revTPSS gives Cu2GeS3 (P31m, no. 157) (remark: doubtful: it includes the strain energy of another functional's geometry) a formation energy per atom of -0.1 eV per atom. Measurements on Cu2GeS3 (Cc) find a formation enthalpy of -213.7 kJ/mol (298 K, EMF). rVV10 gives Hf2CoN (Cmcm, no. 63) (-0.8% uniaxial strain along [010]) a DOS near EF (about ±0.2 eV) of 0.706 states/eV per atom. r2SCAN gives PtCdAgZn (P4mm, no. 99) an intrinsic resistivity at 300 K of 8 μΩ-cm. r2SCAN+SOC gives Mg2HfZr3In6 (I4mm) (at 1.5 GPa) a V/N of 22 A^3/atom. PBEsol gives Lu2InS (R-3m, no. 166) a DOS near EF (about ±0.2 eV) of 0.394 states/eV per atom, an avg. Fermi velocity vF of 5.633 10⁵ m/s, a modulus of rigidity (Hill average) of 41.99 GPa, an E_VRH of 107.3 GPa, an elastic tensor component C11 of 135.2 GPa and an elastic tensor component C12 of 35.30 GPa. PET-MAD-S 1.6 (machine-learned potential) predicts that ordered RbGaSi0.5Ge0.5 (Amm2, no. 38) has a V/N of 29 A^3/atom. r2SCAN predicts that NaYS2 (R-3m, no. 166) has a min. optical phonon freq. at Γ (imag. as negative) of 128.2 cm^-1, a direction-averaged optical dielectric constant of 4.741, a polarization-averaged long-wavelength refractive index of 2.177 and an optical anisotropy Δn (ne − no) of -0.256. r2SCAN+D3(BJ)-ATM gives SrAgSCl (P4/nmm, no. 129) (-2.4% uniaxial strain along [001]) a V/N of 22 A^3/atom. rVV10 predicts that ordered Zr0.75Ti0.25Se0.5Te1.5 (P2/m, no. 10) has a V/N of 29 A^3/atom. HSE06+BSE predicts that InAlO3 (R-3, no. 148) has a RI at 589 nm (incl. excitons) of 2.073. HSE06 predicts that ordered Ba0.5Sr0.5HfO3 (R3, no. 146) (+2.25% shear strain between [0001] and [11-20]) has a theoretical minimum direct energy gap of 6.131 eV. PBEsol+DMFT gives Mn2CoZn (P4mm, no. 99) (at 5 GPa) a largest screened d-shell local moment in the paramagnetic phase of 3.269 μ_B and a maximum equal-time d-shell moment of 3.473 μ_B.